Computed values

rock-salt LuS (biaxial ε_∥ = -0.75%, (001) plane) was studied in r²SCAN, where its room-temperature resistivity equals 28.6 micro-ohm cm.

Within r²SCAN, Sn3Y in Pm-3m (cell parameters taken from YIn3) is found to have a room-temperature resistivity of 20.7 micro-ohm cm.

Measurements on CHf (Fm-3m) find a resistivity of 40 μΩ cm (ceramic). rock-salt CHf in Fm-3m was studied in PBEsol, where its room-temperature resistivity equals 13.4 micro-ohm cm.

In experiments on unstrained CNb (Fm-3m), the resistivity is 19 μΩ cm. Within PBEsol, rock-salt CNb (biaxial ε_∥ = -0.8%, (111) plane) is found to have a room-temperature resistivity of 16.9 micro-ohm cm.

Measurements on CY2 (R-3m) find a resistivity of 446 μΩ cm (293 K). CY2 in R-3m was studied in r²SCAN, where its room-temperature resistivity equals 59.8 micro-ohm cm.

HfN2Nb in P-6m2 was studied in PBEsol, where its room-temperature resistivity equals 23.9 micro-ohm cm.

Experimentally, K (Im-3m) has a resistivity of 6.15 μΩ cm (273 K). K in Fm-3m was studied in r²SCAN, where its room-temperature resistivity equals 3.2 micro-ohm cm.

Within PBEsol, NbSiTa in P3m1 is found to have a room-temperature resistivity of 22.5 micro-ohm cm.